Benchmark for Sc2MnIr5B2 (P4/mbm)

Lattice constant c
- calculated, PBE: 3.082 Å
- expt.: 3.043 Å (Ti3Co5B2 type, 298 K)

Lattice constant a
- calculated, PBE: 9.39 Å
- expt.: 9.405 Å (Ti3Co5B2 type, 298 K)

Net moment
- calculated, PBE: 0 μB/atom
- calculated, r²SCAN: 0 μB/atom
- expt.: 0.12 μB (saturation moment per atom, approximate)